Se2F [C2/m, #12] / TM (remark: doubtful: it includes the strain energy of another functional's geometry) / energy of formation -0.60 eV/atom
MgGaBi [F-43m, #216] / PBEsol / energy of formation -0.04 eV/atom
Al3As3Si3SeS2 [P31m, #157] / rVV10 / energy of formation -0.49 eV/atom
Sc3Ag2Zn [P4/mmm, #123] / r2SCAN / energy of formation -0.33 eV/atom
Sc2LiGa3 [P3m1] / r2SCAN+SOC / energy of formation -0.55 eV/atom
Li2RuIn [F-43m, #216] / LDA / energy of formation -0.02 eV/atom
MnFe2Co [R-3m, #166] / optB88-vdW (remark: doubtful: it includes the strain energy of another functional's geometry) / energy of formation 0.22 eV/atom
Cu2ZnGeTe3S [Cm] / PBEsol / energy of formation -0.20 eV/atom
BaAlGaTe4 [P-42m, #111] / PBEsol / energy of formation -0.81 eV/atom
SrRu2Ga3 [P6/mmm] / OFR2 / energy of formation -0.30 eV/atom
ZnNiO2 [Pmmm, #47] / HSE06 / energy of formation -1.44 eV/atom
RbIrSe2 [R-3m] / PET-OMAD-S (machine-learned potential) / energy of formation -0.63 eV/atom
MgCd2Zn2O5 [R3m, #160] / SevenNet-l3i5 (machine-learned potential) / energy of formation -1.45 eV/atom
NiCo3 [Pmmm, #47] / MACE-MPA-0 (machine-learned potential) / energy of formation 0.01 eV/atom
Ba2Ag [Amm2, #38] / HSE06 (remark: doubtful: it includes the strain energy of another functional's geometry) / energy of formation -0.12 eV/atom
Ru2RhAl3 [Cmmm, #65] / r2SCAN / energy of formation -0.90 eV/atom